Simulation summary

formula  symmetry  case  method  result
AgFeO(SeO3)  P21/c  -  r²SCAN+U+rVV10  formation energy from the elements -1.00 eV per atom
orthorhombic Cr₂P (dichromium phosphide)  Pnma  (112) facet  GGA-PBEsol  surface energy σ 2.18 J/m²
Mn7Fe16O32  P-1  -  r²SCAN+U  magnetization M 0.96 μB/atom
GeTaN3  R-3m  -  r²SCAN  formation energy from the elements -0.64 eV per atom
V2MoS6  P63/mmc  no spin  r²SCAN+rVV10  mean atomic volume 17.5 Å^3/atom
monoclinic Au₃W₂P₅  Pm  NSP calculation  r²SCAN+rVV10  formation energy from the elements -0.21 eV per atom
monoclinic Al₃MgGeN₅  P2₁  -  r²SCAN  theoretical bandgap energy 4.16 eV
Zn4BeO5  P21  -  r²SCAN  theoretical bandgap energy 2.01 eV
MgTi2O4  I41/a  -  r²SCAN+DMFT on the frontier bands at 600 K, paramagnetic  PM-phase gap of the frontier-band model within DMFT 2 eV; persistent local magnetic moment (frontier-band DMFT) 1 μB
Mn3Zn3C  Pbcm  -  GGA-PBEsol  mean atomic volume 11.1 Å^3/atom
tetragonal TaRhO₄  I4₁md  -  r²SCAN  D_calc 8.58 g cm⁻³; decomposition energy ΔE_d (compound minus competing phases) 12 meV/atom; cohesion energy 6.28 eV per atom
Fe5SiB2  I4/mcm  (103) surface  r²SCAN  surface energy σ 2.48 J/m²
tetragonal V₄PdO₉  P4/n  -  r²SCAN+U  G-modulus 44 GPa; E-modulus 108 GPa
tetragonal Nb₂OTe₂  I4/mmm  -  r²SCAN+rVV10  D_calc 6.47 g cm⁻³; decomposition energy ΔE_d (compound minus competing phases) 94 meV/atom; cohesion energy 5.43 eV per atom; DOS at the Fermi level 0.48 per eV per atom
tetragonal Nb₅Te₄  I4/m  -  r²SCAN  bulk modulus K 82 GPa
triclinic InAg₂SbO₆  P1̄  -  r²SCAN+rVV10  D_calc 7.09 g cm⁻³; decomposition energy ΔE_d (compound minus competing phases) 33 meV/atom; cohesion energy 4.00 eV per atom
trigonal Si₂O₃F₂(0001) slab  P321  -  r²SCAN  surface energy σ 0.06 J/m²
Ag24Au5  I-43m  -  r²SCAN  D_calc 11.58 g cm⁻³; decomposition energy ΔE_d (compound minus competing phases) 90 meV/atom; cohesion energy 2.91 eV per atom; DOS at the Fermi level 0.25 per eV per atom
BaMnTaO5  Pbam  -  r²SCAN+U  maximum local magnetic moment 3.29 μB; spontaneous magnetization 0.00 T; energy gain of the FM state over the most stable alternative spin configuration -25 meV per magnetic atom
orthorhombic Sn₂FeGe  Cmce  -  r²SCAN  formation energy from the elements 0.16 eV per atom
monoclinic PdAl₂O₄ (palladium aluminate)  C2/m  -  r²SCAN  magnetization M 0.00 μB/atom
tetragonal BiTi₂KTe  I4mm  double counting: fixed, bands: r2scan, kelvin: 600  r²SCAN+DMFT at 600 K with a fixed double counting, paramagnetic  paramagnetic DMFT band gap 0.0 eV; maximum single-axis long-lived local moment of the paramagnetic phase from DMFT 0.70 μB; largest single-axis instantaneous local moment from dynamical mean-field theory 1.72 μB
tetragonal BaRb₂I₄  I4̄2d  -  HSE  theoretical smallest direct band-gap energy E_g,dir 4.75 eV
orthorhombic Mn₂Ni₃MgO₈  Imm2  -  r²SCAN+U  magnetization M 0.00 μB/atom
rhombohedral Fe₆Ni₃TeO₁₅  R32  -  r²SCAN+U  bulk modulus K 201 GPa
Cd3CoFeCr7S16  P63mc  -  r²SCAN  mean atomic volume 18.9 Å^3/atom
orthorhombic BiSb₂S₅  Imm2  -  r²SCAN+rVV10  D_calc 5.05 g cm⁻³; decomposition energy ΔE_d (compound minus competing phases) 16 meV/atom; cohesion energy 3.27 eV per atom
NiGe2  Cmce  no spin  r²SCAN  formation energy from the elements -0.09 eV per atom
Ge3MoN3  P-1  -  r²SCAN  magnetization M 0.00 μB/atom
orthorhombic GaSe (gallium(II) selenide)  Iba2  (100) facet  r²SCAN+rVV10  surface energy σ 0.42 J/m²
trigonal CoZnSr₂O₄  P3₁21  -  r²SCAN+U  maximum local magnetic moment 2.41 μB; spontaneous magnetization 0.00 T; energy gain of the FM state over the most stable alternative spin configuration -3 meV per magnetic atom
monoclinic AlMn₂Nb₂  C2/m  -  r²SCAN  maximum local magnetic moment 3.00 μB; spontaneous magnetization 0.00 T; magnitude of the spin polarization at the Fermi level 0.00 %; energy gain of the FM state over the most stable alternative spin configuration -159 meV per magnetic atom